Calculated properties

Q: What does r²SCAN on r²SCAN+rVV10 geometries give for the adsorbed product of the step GaEt3 → GaEt2* + Et* on clean (-111) face of HfO<sub>2</sub> in the monoclinic phase (coverage 0.76 per nm²) (remark: the product may have lower forms)?
A: The shift of the vacuum level by the adsorbate (relative to the adsorbate-free surface) is -0.19 eV.

Task: estimate the r²SCAN on r²SCAN+rVV10 geometries result for the adsorbed product of the step O-H* + TiCl4 → O-TiCl3* + HCl on hydroxyl-terminated beta-Ga<sub>2</sub>O<sub>3</sub> (010) surface carrying 5.8 OH/nm² at terminal sites and 5.8 OH/nm² at bridging sites (coverage 0.73 per nm²) (remark: the product may have lower forms).
Answer: shift of the vacuum level by the adsorbate (relative to the adsorbate-free surface) 0.61 eV